Computed values

1. first-order saddle point on the gas-phase protolysis pathway from Ga(C2H5)I2 + HI to GaI3 + C2H6, singlet-state reaction: ωB97X-D3(BJ) distance between the H and C atoms of the bond being made 1.60 Å, BO_Mayer(H–C) of the forming bond 0.20